Simulation summary

compound	space group	system	method	remark	result
pristine Rh(111)	-	band of the umbrella of CH3 bonded to C (2 modes per cell) at the reacting site after the step ZnEt2 → ZnEt* + Et*, supercell cross-section 1.0 nm²	rev-vdW-DF2	not checked against measurements; the product may have lower forms	absolute IR intensity A per cell (E-field perpendicular to the surface) 3.1 km/mol
Cu(P(CH3)3)(acac) adsorbed on Al-terminated θ-CuAl2(001) precovered with 1.6 acac per nm²	-	1.83 nm² cell, acac: acetylacetonate	optB88-vdW//rev-vdW-DF2	the same calculation in rev-vdW-DF2 missed its lab check on clean surfaces; the surface itself rearranges; an adsorbed state may be short-lived; it may split as it lands; a bond is so stretched that an adsorbate may be little more than its pieces	ΔE_ads relative to the clean surface (positive = weaker adsorption) -0.14 eV
a shorted capacitor of polar (Pca21) HfO2 (001) between Mo-ended MoN(0001) electrodes	-	8 cation planes thick, NiAs-type MoN strained to fit the film, abrupt single-domain model, polarization counted from cubic fluorite	RPBE on r²SCAN+rVV10 geometries	not checked against measurements; the electrode is strained by up to 5.7%	electric field across the film thickness (negative when opposing the polarisation) 3.6 MV/cm
dissociative electron attachment to gas-phase TaCl5(NH3) producing TaCl5⁻ and NH3	-	-	CCSD(T)//ωB97X-D3(BJ)	not checked against measurements	thermochemical threshold at 0 K -1.37 eV
reaction Ru(chd)(CO)3* + O* → Ru(chd)(CO)2* + CO2* on Ru(10-15) precovered with 5.9 O per nm²	-	1.69 nm² cell, chd: 1,3-cyclohexadiene	harmonic transition-state theory on RPBE//rev-vdW-DF2	a ligand is bound by another atom than usual; the layer rearranges into a higher form than its reference, and a lower one may exist; an adsorbed state may be short-lived; the barrier may be far too high, as the path may not begin at the reactant's lowest pose; the search may have missed a lower arrangement of the layer; may be too fast, as any rise to the separated fragments isn't counted	common logarithm of the rate constant of the forward reaction in s⁻¹ per site, at 200 °C and unit coverages -3.0; common logarithm of the rate constant of the forward reaction in s⁻¹ per site, at 300 °C and unit coverages -0.1; common logarithm of the rate constant of the forward reaction in s⁻¹ per site, at 400 °C and unit coverages 1.9
gaseous BH(OiPr)	-	name: hydrido(isopropoxo)boron	binary-encounter-Bethe (BEB) theory on G0W0 levels//ωB97X-D3(BJ)	not checked against measurements	energy of the electron-impact ionisation cross-section maximum 76 eV
cubic boron nitride (BN)	#216	cobalt incorporated on the boron sublattice (CoB), overall spin moment 2 μB when the defect charge is 0, 3 μB when it is -1	DD-r²SCAN + one-dimensional multiphonon theory with HSE06 coupling	from an extrapolated curve; other routes probably dominate; such values missed their lab check badly, and real capture can be far faster	direct multiphonon hole capture cross-section at 300 K, charge state -1 3.6e-20 cm²
gas-phase reaction WBr5 + PH3 → W(PH2)Br4 + HBr	-	-	ωB97X-D3(BJ)	-	r_W–P (new bond in product 1) 2.32 Å; Mayer bond index for the W-P bond formed in the first product 1.38; Hirshfeld charge of W in the first product 0.32 e; r_H–Br (new bond in product 2) 1.42 Å; MBO of the newly formed H–Br bond in product 2 0.99
cubic iridium (Ir)	#225	freestanding 1.52-nm-diameter nanowire oriented along the [111] direction, 85 atoms per unit cell	RPBE on rescaled r²SCAN geometries	-	density of states at the Fermi level 1.21 states/(eV atom)
HfZrO4	Pc	Ga on Hf's site next to N on O's site, polar orthorhombic phase, Hf and Zr in alternate (001) planes, charge -1, spin 1/2, on the O site with 2 Hf and 1 Zr at a mean 2.11 Å, about C1 symmetry, nucleus: Ga with 1 N at 1.95 Å and 5 O at 2.00 to 2.15 Å, part of the defect, 1.95 Å from the atom with the most spin	DD-PBE0 on HSE06 geometries	this charge is never the stable one; the isotropic part lacks core polarization	⁶⁹Ga isotropic hyperfine coupling -167 MHz; dipolar hyperfine coupling T(⁶⁹Ga) (A∥ = A_iso + 2T) 2.62 MHz
diamond cubic silicon	#227	complex of a zinc substitutional and interstitial chromium (Zn_Si–Cr_i), charge 0, spin 2, about Cs symmetry, nucleus: Si with 3 Si at 2.34 to 2.36 Å, 1 Zn at 2.53 Å and 1 Cr at 2.61 Å, 2.61 Å from the atom with the most spin, mean of 2 alike	PBEsol on HSE06 geometries	-	Voronoi atomic spin population ρ 0.014 electrons
C replacing O near the interface of an amorphous Al2O3 layer on amorphous In3GaZn2O8	-	5.3 Å from interface 1 on the amorphous In3GaZn2O8 side	r2SCAN	one site in one model; one charge is only metastable; the glass itself may hold the carrier; includes a wider rearrangement of the stack; an unsure charge correction; the same calculation in HSE06 missed its lab check	thermodynamic transition level ε(+6/+4) relative to the valence band maximum of amorphous In3GaZn2O8 1.73 eV
amorphous Al2O3 with 7.2 F/nm²	-	ligand transfer F* + HCOOH → HCOO* + HF, which hands HCOO to a top Al atom (originally bonded to 2 O and 2 F), 1.11 nm^2 surface supercell	rev-vdW-DF2//r²SCAN+rVV10	r2SCAN+rVV10 missed its lab check on barriers; no saddle was found; one patch of a glass that a learned potential made; the barrier may be largely the molecule's release from another site; the ligand ends on another atom; the surface is metastable, as it has a lower form	barrier height measured from the adsorbed state 1.06 eV
the reaction Si2H6* → SiH3SiH2* + H* on Si-terminated TaSi2(10-12) precovered with 7.9 Br per nm²	-	1.53 nm² cell	rev-vdW-DF2	the layer has a lower arrangement that the search missed; the saddle has no imaginary mode on a rigid slab; the surface itself rearranges; the layer rearranges into a higher form than its reference, and a lower one may exist; may include a further rebuilding of the surface; DFT didn't follow the whole path	silicon-hydrogen distance in the activated complex (bond being broken) 1.59 Å; Bader charge on the adsorbate in the transition state (net) -0.05 e; change in forward activation energy on including zero-point energy -0.01 eV
gaseous W(OMe)3	-	name: trimethoxotungsten	CCSD(T)//ωB97X-D3(BJ)	not checked against measurements	vertical ionization energy 6.27 eV; adiabatic ionization energy 5.35 eV; adiabatic electron affinity EA_ad 0.34 eV; first VDE of the corresponding monoanion 0.69 eV
surface step Al(N(CH3)2)* + H* → Al* + HN(CH3)2* on the Al-terminated NiAl(100) surface	-	-	harmonic transition-state theory on r²SCAN+rVV10//rev-vdW-DF2	the same calculation in rev-vdW-DF2 missed its lab check on barriers; the saddle is only one stage's, and another may be higher; DFT didn't follow the whole path	common logarithm of the rate constant of the forward reaction in s⁻¹ per site, at 200 °C and unit coverages -1.6; common logarithm of the rate constant of the forward reaction in s⁻¹ per site, at 300 °C and unit coverages 1.2; common logarithm of the rate constant of the forward reaction in s⁻¹ per site, at 400 °C and unit coverages 3.1; common logarithm of the rate constant of the back reaction in s⁻¹ per site, at 300 °C and unit coverages 3.9